DFT results

According to r²SCAN+rVV10 and r²SCAN, Ag2In2TeS3 (C2) has a wavenumber ν̃ of the most intense IR line of 272 1/cm, an IR intensity of the most intense mode of 364 km/mol, a sum of infrared (IR) band intensities of 2009 km/mol and a max. polar LO freq. of 336 1/cm.
According to r²SCAN+rVV10 and r²SCAN, Ca5TeSe4 (I4/m) has a wavenumber ν̃ of the most intense IR line of 180 1/cm, an IR intensity of the most intense mode of 965 km/mol, a sum of infrared (IR) band intensities of 2941 km/mol and a max. polar LO freq. of 270 1/cm.
According to r²SCAN, Ca6ZrO8 (Fm-3m) has a wavenumber ν̃ of the most intense IR line of 288 1/cm, an IR intensity of the most intense mode of 6745 km/mol, a sum of infrared (IR) band intensities of 10952 km/mol and a max. polar LO freq. of 597 1/cm.
At the r²SCAN level, chalcopyrite magnesium silicon arsenide shows a wavenumber ν̃ of the most intense IR line of 392 1/cm, an IR intensity of the most intense mode of 449 km/mol, a sum of infrared (IR) band intensities of 1270 km/mol and a max. polar LO freq. of 415 1/cm.
According to r²SCAN+rVV10 and r²SCAN, RbPrTe4 (P4/nbm) has a wavenumber ν̃ of the most intense IR line of 131 1/cm, an IR intensity of the most intense mode of 368 km/mol, a sum of infrared (IR) band intensities of 486 km/mol and a max. polar LO freq. of 172 1/cm.
According to r²SCAN+U and HSE06, Zn3MnFe8O16 (P-4m2) has a wavenumber ν̃ of the most intense IR line of 315 1/cm, an IR intensity of the most intense mode of 8418 km/mol, a sum of infrared (IR) band intensities of 22110 km/mol and a max. polar LO freq. of 635 1/cm.
At the r²SCAN level, TaO2 (tantalum dioxide) (I41/a) shows a wavenumber ν̃ of the most intense IR line of 593 1/cm, an IR intensity of the most intense mode of 1551 km/mol, a sum of infrared (IR) band intensities of 3690 km/mol and a max. polar LO freq. of 755 1/cm.
At the r²SCAN level, Ag3(NO3)2(N3) (Cmc21) shows a wavenumber ν̃ of the most intense IR line of 2064 1/cm, an IR intensity of the most intense mode of 4721 km/mol, a sum of infrared (IR) band intensities of 9248 km/mol and a max. polar LO freq. of 2141 1/cm.
According to r²SCAN+U and HSE06, Cu2GaCrO4 (P-3m1) has a wavenumber ν̃ of the most intense IR line of 501 1/cm, an IR intensity of the most intense mode of 1816 km/mol, a sum of infrared (IR) band intensities of 4281 km/mol and a max. polar LO freq. of 771 1/cm.
At the r²SCAN and HSE06 level, Y3RuO7 (C2221) shows a wavenumber ν̃ of the most intense IR line of 395 1/cm, an IR intensity of the most intense mode of 1976 km/mol, a sum of infrared (IR) band intensities of 13939 km/mol and a max. polar LO freq. of 779 1/cm.
At the r²SCAN+rVV10 and r²SCAN level, BaInAlTe4 (P4/nbm) shows a wavenumber ν̃ of the most intense IR line of 176 1/cm, an IR intensity of the most intense mode of 364 km/mol, a sum of infrared (IR) band intensities of 1328 km/mol and a max. polar LO freq. of 328 1/cm.
At the r²SCAN+rVV10 and r²SCAN level, CsAu3Se2 (P-3m1) shows a wavenumber ν̃ of the most intense IR line of 209 1/cm, an IR intensity of the most intense mode of 90.0 km/mol, a sum of infrared (IR) band intensities of 166 km/mol and a max. polar LO freq. of 245 1/cm.
At the r²SCAN and HSE06 level, CuSeO3·2H2O (P212121) shows a wavenumber ν̃ of the most intense IR line of 3085 1/cm, an IR intensity of the most intense mode of 1957 km/mol, a sum of infrared (IR) band intensities of 11716 km/mol and a max. polar LO freq. of 3635 1/cm.
At the r²SCAN level, TaNbO5 (Cc) shows a wavenumber ν̃ of the most intense IR line of 599 1/cm, an IR intensity of the most intense mode of 2847 km/mol, a sum of infrared (IR) band intensities of 14741 km/mol and a max. polar LO freq. of 1001 1/cm.
At the r²SCAN level, Sr2MgSnO5 (Cmc21) shows a wavenumber ν̃ of the most intense IR line of 377 1/cm, an IR intensity of the most intense mode of 802 km/mol, a sum of infrared (IR) band intensities of 5515 km/mol and a max. polar LO freq. of 639 1/cm.
At the r²SCAN level, SrBi2SnO6 (R3) shows a wavenumber ν̃ of the most intense IR line of 270 1/cm, an IR intensity of the most intense mode of 2103 km/mol, a sum of infrared (IR) band intensities of 9518 km/mol and a max. polar LO freq. of 594 1/cm.
According to r²SCAN, SrZn2As2 (P-3m1) has a wavenumber ν̃ of the most intense IR line of 185 1/cm, an IR intensity of the most intense mode of 853 km/mol, a sum of infrared (IR) band intensities of 1375 km/mol and a max. polar LO freq. of 228 1/cm.
At the r²SCAN level, monoclinic cadmium hydroxide shows a wavenumber ν̃ of the most intense IR line of 3401 1/cm, an IR intensity of the most intense mode of 752 km/mol, a sum of infrared (IR) band intensities of 2587 km/mol and a max. polar LO freq. of 3777 1/cm.
At the r²SCAN+rVV10 and r²SCAN level, ZrSe3 (zirconium triselenide) (Cmcm) shows a wavenumber ν̃ of the most intense IR line of 188 1/cm, an IR intensity of the most intense mode of 472 km/mol, a sum of infrared (IR) band intensities of 662 km/mol and a max. polar LO freq. of 303 1/cm.
At the r²SCAN level, SrCaHf2O6 (Imm2) shows a wavenumber ν̃ of the most intense IR line of 264 1/cm, an IR intensity of the most intense mode of 1627 km/mol, a sum of infrared (IR) band intensities of 10966 km/mol and a max. polar LO freq. of 817 1/cm.
According to r²SCAN, NaY(BH4)4 (C2221) has a wavenumber ν̃ of the most intense IR line of 2534 1/cm, an IR intensity of the most intense mode of 471 km/mol, a sum of infrared (IR) band intensities of 5259 km/mol and a max. polar LO freq. of 2586 1/cm.
According to r²SCAN, BaMg5As4 (P-3m1) has a wavenumber ν̃ of the most intense IR line of 254 1/cm, an IR intensity of the most intense mode of 1595 km/mol, a sum of infrared (IR) band intensities of 4043 km/mol and a max. polar LO freq. of 303 1/cm.
At the r²SCAN level, HfTiO4 (hafnium titanate) (P2/c) shows a wavenumber ν̃ of the most intense IR line of 429 1/cm, an IR intensity of the most intense mode of 1404 km/mol, a sum of infrared (IR) band intensities of 8019 km/mol and a max. polar LO freq. of 832 1/cm.
At the r²SCAN level, gamma-lead tetragermanate shows a wavenumber ν̃ of the most intense IR line of 761 1/cm, an IR intensity of the most intense mode of 1459 km/mol, a sum of infrared (IR) band intensities of 10108 km/mol and a max. polar LO freq. of 947 1/cm.